* Si (elemental silicon), Bi at a substitutional site neighboring Te at a substitutional site, 0 charge state, S = 1/2, near-C3v symmetry: HSE06 (remark: probably depends on the cell's size) net spin on all the Bi atoms 0.01 electrons, net spin on all the Si atoms 0.96 electrons, net spin on all the Te atoms 0.03 electrons